Calculated properties

Q: What does the study of adsorption in the RPA (on RPBE's orbitals and r2SCAN's structures) give for the (001) surface plane of BaAl$_{2}$ZrO$_{6}$ (space group P$\bar{1}$) (sites: 1)?
A: The F adsorption energy (RPA) is 2.23 eV.